compound  symmetry  theory  remark  net spin moment [μ_B/atom]
rhombohedral Ta4Zr4Ca2C9  R-3m, no. 166  DFT (r2SCAN)  -  0.00
orthorhombic TaCu2AgSe4  Pma2, no. 28  DFT (r2SCAN)  -  0.00
NdBiO3  P4/nmm  r2SCAN+U  4f moments left out  0.00
monoclinic LaP5O14  P2_1/c, no. 14  DFT (r2SCAN)  -  0.00
BiNbO5  P-1  DFT (r2SCAN)  -  0.00
tetragonal Ta2InBa4TlO12  I4_1/a, no. 88  DFT (r2SCAN)  -  0.00
Tl4Y7UCl28  P1  r2SCAN+rVV10  the magnetic order is undecided  0.07
Hf3PdPtAuAl2Sb  P3m1  DFT (r2SCAN)  -  0.00